DFT results

Formula  Space group  System  Theory  Remark  Result
AgCuS  Pnma  electrons  HSE06+SOC  -  maximum S²σ/τ at 300 K 22 ×10¹⁰ W/(m K² s); maximum S²σ/τ at 600 K 54 ×10¹⁰ W/(m K² s); maximum S²σ/τ at 900 K 82 ×10¹⁰ W/(m K² s)
TaRuAs  F-43m  electrons  HSE06+SOC  -  maximum S²σ/τ at 300 K 17 ×10¹⁰ W/(m K² s); maximum S²σ/τ at 600 K 56 ×10¹⁰ W/(m K² s); maximum S²σ/τ at 900 K 100 ×10¹⁰ W/(m K² s)
BaBi2F12  P-1  conduction electrons  r2SCAN+SOC  -  maximum S²σ/τ at 300 K 3.8 ×10¹⁰ W/(m K² s); maximum S²σ/τ at 600 K 9.2 ×10¹⁰ W/(m K² s); maximum S²σ/τ at 900 K 13 ×10¹⁰ W/(m K² s)
LiIn(IO3)4  P-1  conduction electrons  r2SCAN+SOC  -  maximum S²σ/τ at 300 K 7.0 ×10¹⁰ W/(m K² s); maximum S²σ/τ at 600 K 14 ×10¹⁰ W/(m K² s); maximum S²σ/τ at 900 K 18 ×10¹⁰ W/(m K² s)
BaZn(CO3)F2  P6_3/m  conduction electrons  r2SCAN+SOC  -  maximum S²σ/τ at 300 K 3.0 ×10¹⁰ W/(m K² s); maximum S²σ/τ at 600 K 9.0 ×10¹⁰ W/(m K² s); maximum S²σ/τ at 900 K 17 ×10¹⁰ W/(m K² s)
half-Heusler YAuPb  -  conduction electrons  r2SCAN+SOC  The undoped crystal's own electrons and holes change the coefficient by 10 μV/K or more up to 10²⁰ per cm³ at 300 K, up to 10²⁰ at 600 K and up to 10²⁰ at 900 K, and the second set's often at heavier doping and lower temperature too. Those values hang on the overlap, and on giving electrons and holes the same relaxation time. r2SCAN can close a real gap. HSE06 gives these bands no gap  maximum S²σ/τ at 300 K 12 ×10¹⁰ W/(m K² s); maximum S²σ/τ at 600 K 39 ×10¹⁰ W/(m K² s); maximum S²σ/τ at 900 K 77 ×10¹⁰ W/(m K² s)
Zn5TeSe4  R3m  holes  r2SCAN+SOC  The undoped crystal's own electrons and holes change the coefficient by 10 μV/K or more up to 10¹⁸ per cm³ at 900 K, and the second set's often at heavier doping and lower temperature too. Those values hang on the gap, and on giving electrons and holes the same relaxation time. r2SCAN usually makes a gap too narrow. HSE06 gives these bands a gap of 1.17 eV  maximum S²σ/τ at 300 K 3.1 ×10¹⁰ W/(m K² s); maximum S²σ/τ at 600 K 5.3 ×10¹⁰ W/(m K² s); maximum S²σ/τ at 900 K 7.4 ×10¹⁰ W/(m K² s)
diyttrium trisulfate (Y2(SO4)3)  R-3c  p-type transport  HSE06+SOC  The holes are so heavy that they may hop rather than move in bands, which the calculation assumes  maximum S²σ/τ at 300 K 6.3 ×10¹⁰ W/(m K² s); maximum S²σ/τ at 600 K 7.5 ×10¹⁰ W/(m K² s); maximum S²σ/τ at 900 K 7.5 ×10¹⁰ W/(m K² s)
α-lanthanum disulphide  -  conduction electrons  HSE06+SOC  -  maximum S²σ/τ at 300 K 2.7 ×10¹⁰ W/(m K² s); maximum S²σ/τ at 600 K 7.5 ×10¹⁰ W/(m K² s); maximum S²σ/τ at 900 K 14 ×10¹⁰ W/(m K² s)
In4GeSb2Te  I-42m  p-type transport  r2SCAN+SOC  The undoped crystal's own electrons and holes change the coefficient by 10 μV/K or more up to 10¹⁹ per cm³ at 300 K, up to 10¹⁹ at 600 K and up to 10¹⁹ at 900 K, and the second set's often at heavier doping and lower temperature too. Those values, of which some even have their sign reversed, hang on the gap, and on giving electrons and holes the same relaxation time. r2SCAN usually makes a gap too narrow. HSE06 gives these bands a gap of 0.22 eV  peak thermoelectric power factor per relaxation time at 600 K for a thermopower magnitude of 100 μV/K or more 15 ×10¹⁰ W/(m K² s); peak thermoelectric power factor per relaxation time at 900 K for a thermopower magnitude of 100 μV/K or more 34 ×10¹⁰ W/(m K² s)
sodium monoxide (Na2O)  Fm-3m  p-type transport  HSE06+SOC  The holes are so heavy that they may hop rather than move in bands, which the calculation assumes  maximum S²σ/τ at 300 K 40 ×10¹⁰ W/(m K² s); maximum S²σ/τ at 600 K 50 ×10¹⁰ W/(m K² s); maximum S²σ/τ at 900 K 52 ×10¹⁰ W/(m K² s)
InSbTe3  R3m  conduction electrons  HSE06+SOC  -  maximum S²σ/τ at 300 K 19 ×10¹⁰ W/(m K² s); maximum S²σ/τ at 600 K 57 ×10¹⁰ W/(m K² s); maximum S²σ/τ at 900 K 93 ×10¹⁰ W/(m K² s)